Simulation summary

Calculations on the Li(Ga)-S(O) complex in beta-Ga2O3 (space group C2/m, #12) (charge -1, spin 1/2, on the Ga site with 4 O at a mean 1.84 Å and the O site with 3 Ga at a mean 1.91 Å, about Cs symmetry, nucleus: Ga with 4 O at 1.83 to 1.87 Å, 3.29 Å from the atom with the most spin, mean of 2 alike) with PBEsol on HSE06 geometries (remark: this charge is never the stable one) yield a ⁶⁹Ga quadrupole coupling constant of 17.2 MHz and a spin density integrated over the atom's Voronoi cell of 0.002 electrons.

With PBEsol on HSE06 geometries, we obtain for Mn on Ga's site next to a vacancy of N in wurtzite GaN (space group P63mc) (charge +3, spin 2, about Cs symmetry, nucleus: Ga with 4 N at 1.93 to 1.99 Å, 3.12 Å from the atom with the most spin, mean of 2 alike) a ⁶⁹Ga quadrupole coupling constant of 13.7 MHz and a spin density integrated over the atom's Voronoi cell of 0.012 electrons.

With PBEsol on HSE06 geometries, we obtain for the Ga(Hf)-N(O) complex in ZrHfO4 (space group Pc, #7) (polar orthorhombic phase, Hf and Zr in alternate (001) planes, charge +3, spin 1/2, on the O site with 1 Hf and 2 Zr at a mean 2.11 Å, about C1 symmetry, nucleus: Ga with 4 O at 1.84 to 1.97 Å and 1 N at 1.93 Å, part of the defect, 1.93 Å from the atom with the most spin) a ⁶⁹Ga quadrupole coupling constant of -31.3 MHz and a spin density integrated over the atom's Voronoi cell of 0.026 electrons.